First-principles data

Calculations on Sr2MgAlB3O9 in P63/m with DFT-r2SCAN yield a total magnetic moment per atom of 0.0 μ_B/atom.